L12 AuFe₃ by LDA → energy of formation 0.19 eV per atom
antiperovskite InSc₃N in Pm3̄m by revTPSS (remark: doubtful: it includes the strain energy of another functional's geometry) → energy of formation -1.16 eV per atom
ordered Hf₀.₂₅Zr₀.₂₅Ti₀.₅Si in Pm by LDA → energy of formation -0.90 eV per atom
germanium monosulfide (GeS) in P6₃mc by PET-MAD-S 1.6 (machine-learned potential) → energy of formation -0.05 eV per atom [measured: GeS (orthorhombic, Pnma): formation enthalpy = -69 kJ/mol]
HfVSe4 in C2/m by PET-OMat-S (machine-learned potential) (remark: doubtful: it includes the strain energy of another functional's geometry) → energy of formation -0.94 eV per atom
MoTiS₅ in Pmn2₁ by PBE (remark: doubtful: it includes the strain energy of another functional's geometry) → energy of formation -0.49 eV per atom
manganese metagermanate (MnGeO₃) in R3c by PBE → energy of formation -1.41 eV per atom
Mn3Ga in Pm-3n by SevenNet-l3i5 (machine-learned potential) (remark: not the ground state) → energy of formation -0.14 eV per atom
Si₃GeN₄SeO in P1, P1 ordering, 38% unlike pairs by MACE-MPA-0 (machine-learned potential) → energy of formation -1.03 eV per atom
CuCo₇Ta₄ in C2/m by r2SCAN (remark: doubtful: it includes the strain energy of another functional's geometry) → energy of formation -0.03 eV per atom
Ta2ZrN3 in P-6m2 by PBE → energy of formation -1.03 eV per atom
PtRuNb₂ in P4/mmm by r2SCAN → energy of formation -0.44 eV per atom
TaMoN2 in P-6 by MACE-MPA-0 (machine-learned potential) → energy of formation -0.59 eV per atom
MnTi₃ in Pm3̄m by PBEsol → energy of formation 0.10 eV per atom
Ga₂FeTe₄ in P4̄2m by PET-OMat-S (machine-learned potential) (remark: not the ground state) → energy of formation -0.18 eV per atom
Sn₃CaO₄ in Cm by rev-vdW-DF2 → energy of formation -1.74 eV per atom